the gas-phase dissociative electron attachment e⁻ + AuCl(PF3) → Au(PF3)⁻ + Cl was studied in CCSD(T)//ωB97X-D3(BJ) (remark: not checked against measurements), where its minimum energy thermochemically required for the reaction at 0 K equals 2.33 eV.
an extra Ge atom in phosphosilicate glass with one P to eight Si (charge +1, Fermi level at mid-gap, mean over cells' lowest sites) was studied in DFT-r2SCAN (remark: not checked against measurements; the glass is a bond-switching model; the glass settled further in some cells), where its formation energy in the Ge-rich limit (bulk Ge reference) equals 2.56 eV and its solution energy relative to a free germanium atom equals -1.32 eV.
Within DFT-r2SCAN, Ar_i diffusion in orthorhombic zirconium disilicide (Cmcm) (kick-out configuration with Ar in place of Si at the energy minimum, taken at the highest saddle for 3D migration, with 3 Zr and 7 Si around Ar and host Si away from the lattice positions) is found to have a Bader charge on Ar of -0.30 e and an Ar Bader volume of 14.7 Å3.
A Ga atom (with a share of the trapped electrons; neighbours O at 1.87, 1.90 and 1.90 Å; nearest metal Zn at 2.42 Å; 1.63 Å from the defect) at an O vacancy with one H 3.4 Å away (charge -1; as H on metal; the missing O was bonded to 1 Ga and 3 Zn; the metals nearest to the vacant site are Zn at 1.5 Å, Ga at 1.6 Å, Zn at 2.8 Å, Zn at 3.3 Å and Zn at 3.4 Å) in amorphous In-Ga-Zn oxide (In:Ga:Zn = 1:1:2) was studied in LAK ΔSCF on r2SCAN geometries (remark: not checked against measurements; a learned potential made the glass; metals trap two of the electrons, and in HSE06 such forms are almost never as stable as charge +1; without the cell's charged background, about 0.2 eV higher per unit of positive charge), where its Ga 2p binding energy relative to the average for gallium in the defect-free film equals -0.76 eV.
An O atom (bonded to 1 In and 2 Ga; 2.62 Å from the defect) at interstitial H (charge +1; as a hydroxyl; nearest metals Ga at 2.5 Å, Ga at 2.5 Å, Ga at 2.8 Å, Ga at 2.8 Å and In at 3.0 Å) in non-crystalline In–Ga–Zn oxide with [In]:[Ga]:[Zn] = 1:4:1 was studied in DFT-r2SCAN (remark: such values missed their lab check; a learned potential made the glass), where its C_Q (e²qQ/h) of ¹⁷O equals 5.36 MHz and its quadrupole asymmetry parameter η equals 0.64.
An O atom (bonded to 1 In, 2 Ga and 1 Zn; 3.60 Å from the defect) at interstitial H (charge -1; as H on metal; nearest metals In at 1.8 Å, In at 1.9 Å, Ga at 2.9 Å, Ga at 3.0 Å and Ga at 3.1 Å) in non-crystalline In–Ga–Zn oxide with [In]:[Ga]:[Zn] = 3:2:1 was studied in LAK on r2SCAN geometries (remark: such values missed their lab check; a learned potential made the glass; usually not the lowest form at this charge; includes a lasting rearrangement of the glass), where its C_Q (e²qQ/h) of ¹⁷O equals -1.12 MHz.
Within HSE06 on r2SCAN geometries, B_Al at the As core of the 30° Shockley partial dislocation in cubic aluminum arsenide (F-43m) (Burgers vector 1/6⟨112⟩, line along ⟨110⟩, glide plane (111), core structure: glide set, with its core atoms paired along the line, one defect per 16.1 Å of line) (remark: the same calculation in r2SCAN missed its lab check in Si) is found to have a binding energy to the dislocation (positive = attractive) at a Fermi level 0.68 eV above the VBM of 0.32 eV and a binding energy to the dislocation (positive = attractive) at a Fermi level 1.34 eV above the VBM of 0.37 eV.
A loss peak (mostly the O-H stretch of hydrogen-bonded OH bonded to two Zr) in the infrared difference spectrum (after less before, reacting groups only, field normal to the surface, 20 cm-1 line width) of the step O-HfCl3* + H2O → O-HfCl2(OH)* + HCl (earlier: HfCl4 binds at O-H and loses Cl as HCl) on (-111) facet of monoclinic ZrO2 hydroxylated to 4.5 bridging OH sites per nm² (1.3 nm² per periodic cell) was studied in r2SCAN+rVV10 (remark: not checked against measurements; the product may have lower forms), where its lost infrared intensity, normalised to one cell and quoted for a single line of matching height equals 52 km/mol.
Within DFT-HSE06, Mg on Ti's site next to N on O's site in anatase TiO2 (I41/amd) (charge 0, spin 1/2, about Cs symmetry, nucleus: O with 1 N at 1.36 Å and 3 Ti at 2.06 to 2.60 Å, 1.36 Å from the atom with the most spin) is found to have a ¹⁷O HFC principal value A_ii (lowest in magnitude) of 17.2 MHz, a ¹⁷O HFC principal value A_ii (second largest in magnitude) of 22.6 MHz, a ¹⁷O HFC principal value A_ii (greatest in magnitude) of -139 MHz and a core spin-polarisation contribution to A_iso(¹⁷O) of 44.5 MHz.
The etch step (*O)2Si(CH3)2 + HF(g) + NH3(g) → (*O)SiF(CH3)2 + *OH + NH3(g) (HF breaking the Si-O back bond, with NH3 as the proton's relay) on amorphous SiO2 functionalized with Si-CH3 at 4.1 groups per nm² (at the Si atom initially bonded to two O (1.64, 1.65 Å) and two C (1.84, 1.85 Å), 1.64 Å bond cleaved, 1.45 nm² surface cell) was studied in HSE06-D3(BJ)//r2SCAN+rVV10 with a ωB97M-V cluster correction (remark: r2SCAN+rVV10 missed its lab check on barriers; may include the release of crowding strain; one patch of a glass that a learned potential made; one site of one small amorphous model), where its energy barrier from the adsorbed reactants to the transition state equals 0.91 eV, its TS energy relative to isolated reactants equals -0.21 eV and its E_a,rev (from adsorbed products) equals 0.78 eV.
gaseous GaMe3(py) (name: trimethyl(pyridine)gallium) was studied in ωB97M-V without VV10//ωB97X-D3(BJ), where its molecular dipole moment equals 6.01 D.
the reaction of RuCl4 with HBr to form RuBrCl3 and HCl in the gas phase was studied in PBE0-D3(BJ) on a saddle from the learned potential OrbMol-v2 (remark: not checked against measurements; DFT didn't confirm this saddle; a ground state's spin is unsure), where its electronic energy change from the separated reactants to the transition structure on the singlet potential energy surface equals 30.3 kJ/mol.
Within HSE06-D3(BJ)//r2SCAN+rVV10 with a CCSD(T) cluster correction, the etch step (*N)SiF3 + HF(g) + HF(g) → *NH + HF(g) + SiF4(g) (HF breaking the last Si-N back bond, with a second HF as the proton's relay; once the site has reacted with 2 HF) on β-Si3N4(0001) with 6.0 × 10¹⁴ OH/cm² and 6.0 × 10¹⁴ NH/cm² (A_cell = 1.50 nm²) (remark: r2SCAN+rVV10 missed its lab check on barriers; the adsorbed state has already changed a bond; the surface is metastable, as it has a lower form) is found to have an energy barrier from the adsorbed reactants to the transition state of 1.78 eV.
Within B3LYP-D4/C-PCM, the second intermediate in the aqueous cleavage of the Si-C bond of Si(OH)2F-CH3 (a cluster model of a low-k organosilicate) by two HF (3 further explicit waters, etchant at 1 mol/L, its parts already together, associative path; at this point: adduct) is found to have a distance between the central Si and the leaving C of 1.894 Å.
The reaction N-AlMe2* + NH2 → N-AlMe(NH2)* + Me (ligand's substitution by a radical; following N-H* + AlMe3 → N-AlMe2* + CH4; the grafted Al is bonded to one N and one NH2 of the surface) on NH2- and H-covered AlN(10-10), each outermost Al bearing one NH2 and each outermost N one H (in-plane supercell area 0.93 nm²) was studied in r2SCAN+rVV10, where its ZPE correction to the activation barrier, relative to the adsorbed state equals 0.04 eV, its zero-point energy correction to the transition-state energy relative to the separated reactants equals 0.12 eV, its zero-point correction to E_ads before reaction equals 0.09 eV and its zero-point energy correction to the reaction energy from the separated reactants to the separated products equals 0.03 eV.
XeF2/bixbyite-Y2O3(111) (clean surface) (molecular adsorbate, areal density 0.52 nm⁻²) was studied in RPBE-D3//r2SCAN+rVV10 (remark: not checked against measurements; at best metastable, as a reacted form is lower in r2SCAN+rVV10), where its adsorption energy E_ads (negative = exothermic) equals -0.31 eV.
An In atom (neighbours O at 2.08, 2.14, 2.26, 2.29 and 2.32 Å; H at 1.85 Å; nearest metal In at 3.04 Å; 1.85 Å from the defect) at an O vacancy holding one H (charge -1; as H on metal; the missing O was bonded to 4 In; nearest metals In at 1.9 Å, In at 2.2 Å, In at 2.4 Å, In at 2.4 Å and In at 3.4 Å) in In2O3 in the amorphous state was studied in HSE06 ΔSCF on r2SCAN geometries (remark: not checked against measurements; a learned potential made the glass; it may ionize in a larger cell; metals trap two of the electrons, and in HSE06 such forms are almost never as stable as charge +1; includes a lasting rearrangement of the glass; without the cell's charged background, about 0.2 eV higher per unit of positive charge), where its In 3d binding energy relative to the average for indium in the defect-free film equals -0.32 eV.
The etch step (*Br)(*OH)GaBr2 → the surface without it + GaBr3(g) (GaBr3 leaving; once the site has reacted with 3 HBr) on clean amorphous InGaZnO4 surface (Ga site with initial bond lengths Ga-O 1.93 Å and Ga-Br 2.28, 2.28, 2.39 Å, breaking the 1.93 Å bond, 1.16 nm² cell) was studied in HSE06-D3(BJ)//r2SCAN+rVV10 (remark: it's only for a move to another site; one patch of a glass that a learned potential made; the saddle may be that of another motion), where its calculated gap between the highest occupied and lowest unoccupied levels of the thin slab at the TS, including surface states equals 2.96 eV.
Within harmonic transition-state theory on RPBE//rev-vdW-DF2, SiH2N(CH3)2(ads) → N(CH3)2(ads) + SiH2(ads) on mixed-terminated (Co/Si) CoSi2(110) (remark: the saddle has no imaginary mode on a rigid slab; the barrier may be too low, as DFT didn't follow the whole path) is found to have a decadic logarithm of the forward rate coefficient in s⁻¹ at 200 °C of 6.3, a decadic logarithm of the forward rate coefficient in s⁻¹ at 300 °C of 7.6, a decadic logarithm of the forward rate coefficient in s⁻¹ at 400 °C of 8.5 and a log10(k_rev/s⁻¹) at 300 °C, per site at unit coverages of 5.3.
Within harmonic transition-state theory on rev-vdW-DF2, the reaction Ru(acac)2(CO)2* → Ru(acac)2(CO)* + CO* on Al-terminated RuAl(100) precovered with 4.3 C2H5 per nm² (1.61 nm² cell, acac: acetylacetonate) (remark: this method missed its lab check on clean surfaces' barriers; may be too fast, as any rise to the separated fragments isn't counted) is found to have a decadic logarithm of the forward rate coefficient in s⁻¹ at 200 °C of -10.2, a decadic logarithm of the forward rate coefficient in s⁻¹ at 300 °C of -6.2, a decadic logarithm of the forward rate coefficient in s⁻¹ at 400 °C of -3.4 and a log10(reaction probability per collision from the gas) at 300 °C, site blocking by the layer ignored of -14.5.
Within r2SCAN+rVV10, a top Zr atom (originally bonded to 6 F) carrying 3 OCH3 (the surface has 3 F fewer) on ZrF4 (amorphous) (1.39 nm² slab cell) (remark: a state may be metastable; one site of one small amorphous model) is found to have an atomic charge of Zr from Bader analysis of 2.75 e, a sum of the Bader charges of the ligands of -1.73 e, an outward displacement of the Zr atom of -0.17 Å, a length of the shortest bond between Zr and a surface atom of 2.12 Å and a number of bonds still linking the Zr atom to the surface of 3.
gaseous Sc(OEt)3 (name: triethoxoscandium) was studied in ωB97M-V//ωB97X-D3(BJ), where its O(2p) character of the hole left by vertical ionisation equals 77 %, its H(1s) character of the hole left by vertical ionisation equals 11 %, its C(2p) character of the hole left by vertical ionisation equals 10 % and its r.m.s. radius of the orbital that loses an electron on vertical ionisation equals 2.5 Å.
Within TASK, a vacant Ge site near the boundary between Al2O3 and a Ge(001) substrate (Ge side of interface 1 (upper Ge(001) face adjoining Al2O3), depth 4.7 Å, site with 4 Ge neighbors) (remark: one site in one model; one charge is only metastable; includes a wider rearrangement of the stack; not converged with the cell's size; the same calculation in HSE06 missed its lab check) is found to have a trap energy E_T − E_V for the -3/-4 transition, referenced to the Ge valence band of 0.87 eV.
Within r2SCAN molecular dynamics, one impact of a neutral 25 eV F atom on Si(100)-(2×1), with one F on each dimer atom (incident along the normal, aimed at a point 0.1 Å from the highest Si atom, on a line that passes 0.59 Å from F 1.5 Å above the top and 0.10 Å from Si at the top, slab at 0 K, depths below the host's highest atom, negative above it) (remark: one trajectory, not a mean) is found to have a shortest projectile–atom distance in the 0.6 fs snapshot of 2.83 Å, a shortest projectile–atom distance in the 4.5 fs snapshot of 2.22 Å, a shortest projectile–atom distance in the 8.5 fs snapshot of 1.63 Å, a shortest projectile–atom distance in the 12.8 fs snapshot of 1.18 Å, a shortest projectile–atom distance in the 16.9 fs snapshot of 1.26 Å and a shortest projectile–atom distance in the 18.7 fs snapshot of 1.48 Å.